- β-Ga2O3 (space group C2/m), Zn_Ga-Zr_Ga pair, charge +1, spin 1/2, on the Ga site with 4 O at a mean 1.84 Å and the Ga site with 6 O at a mean 2.00 Å, about C1 symmetry, nucleus: O with 2 Ga at 1.90 to 2.02 Å and 1 Zn at 1.98 Å, with the most spin: HSE p contribution to the site's PAW-sphere spin magnetisation 0.579 electrons
- theta-Al2O3 (space group C2/m), Ga on Al's site next to Si on Al's site, charge 0, spin 1/2, on the Al site with 4 O at a mean 1.77 Å and the Al site with 4 O at a mean 1.77 Å, about C1 symmetry, nucleus: O with 1 Si at 1.66 Å, 1 Al at 1.80 Å and 1 Ga at 1.95 Å, 1.66 Å from the atom with the most spin: HSE (remark: this charge is never the stable one) p contribution to the site's PAW-sphere spin magnetisation 0.094 electrons
- rutile O2Sn (space group P42/mnm), Ag_Sn, charge 0, spin 1/2, about C2h symmetry, nucleus: O with 2 Sn at 2.02 Å and 1 Ag at 2.17 Å, 2.17 Å from the atom with the most spin, mean of 2 alike: HSE p contribution to the site's PAW-sphere spin magnetisation 0.202 electrons
- rutile GeO2 (space group P42/mnm), Sb_Ge-V_Ge pair, charge -2, spin 1/2, about C1 symmetry, nucleus: O with 3 Ge at 1.86 to 1.92 Å, 2.56 Å from the atom with the most spin: HSE p contribution to the site's PAW-sphere spin magnetisation 0.018 electrons
- HfO4Si (space group I41/amd), Ti_Hf, charge -1, spin 1/2, about D2d symmetry, nucleus: O with 1 Si at 1.61 Å, 1 Ti at 2.12 Å and 1 Hf at 2.20 Å, 2.12 Å from the atom with the most spin, mean of 4 alike: HSE p contribution to the site's PAW-sphere spin magnetisation 0.002 electrons
- c-BN, O_N-V_B pair, charge +1, spin 3/2, about C3v symmetry, nucleus: N with 3 B at 1.53 Å, with the most spin, mean of 3 alike: HSE (remark: a state with opposed spins is lower; not HSE06's ground state) p contribution to the site's PAW-sphere spin magnetisation 0.525 electrons
- HfO4Zr (space group Pc), C_O-C_O pair, polar orthorhombic phase, Hf and Zr in alternate (001) planes, charge -1, spin 1/2, on the O site with 2 Hf and 2 Zr at a mean 2.19 Å and the O site with 2 Hf and 2 Zr at a mean 2.19 Å, about C1 symmetry, nucleus: O with 2 Hf at 2.06 to 2.13 Å and 1 Zr at 2.16 Å, 4.56 Å from the atom with the most spin: HSE (remark: this charge is never the stable one) p contribution to the site's PAW-sphere spin magnetisation 0.005 electrons
- A-La2O3, Ge_La, charge 0, spin 1/2, about C3v symmetry, nucleus: O with 1 Ge at 1.93 Å and 3 La at 2.51 to 2.56 Å, 1.93 Å from the atom with the most spin, mean of 3 alike: HSE (remark: this charge is never the stable one) p contribution to the site's PAW-sphere spin magnetisation 0.102 electrons